Compound; Case; Method; Remark; Result
the reaction CH3CH2CHC* → CH3CHCHC* + H* on Ni/Si-terminated NiSi(010) (axes b < a < c); -; r2SCAN+rVV10//rev-vdW-DF2; not checked against measurements; reaction energy for separately adsorbed reactants and products -0.41 eV
hydroxylated monoclinic HfO2(-111), with 2.3 terminal OH and 2.3 bridging OH per nm²; "C atom (in CO2; bonded to 2 O, and to O of the surface) of reacted CO2 (turned into CHO3 (with OH from the slab, on Hf)), coverage 0.76 per nm²"; PBEsol ΔSCF on r2SCAN+rVV10 geometries; "not checked against measurements; other products may be lower; less sure, as electrons probably drifted into a level that the hole pulls down"; C 1s BE shift from C with 2 bonded O neighbors in CO2 vapor -2.30 eV
substitutional P on the Al sublattice at the Σ5 (310)/[001] STGB in θ-CuAl2; 1 solute atom per 0.91 nm²; RPBE; not checked against measurements; Rice-Wang strengthening energy per solute atom (positive = strengthening, negative = embrittling), solute left at its as-cleaved site -0.11 eV
Al substituting for Ti at the coincidence interface of C54 TiSi2(001) with Ru(0001); one impurity atom per 0.79 nm², supercell of 1:3 surface unit cells, 29.9° in-plane rotation, 2% and 1.4% strain applied to ruthenium, indexed with a < b < c; RPBE; "the same calculation in r2SCAN missed its lab check; an idealized interface, with no sites tried inside the Ru; the conductor would break within itself first"; Rice-Wang change in work of separation per solute atom, solute on the Ru fracture surface (negative if embrittling) -0.40 eV